Computed values

S on the Al site at the (112)[1-10] symmetric tilt grain boundary in θ-CuAl<sub>2</sub>, on an Al site at a distance of 0.9 Å from the grain boundary plane, 1 solute atom per 0.83 nm² of boundary | DFT-r2SCAN (remark: not checked against measurements) | energy change on moving the solute from a substitutional site in bulk CuAl<sub>2</sub> to the segregation site -0.18 eV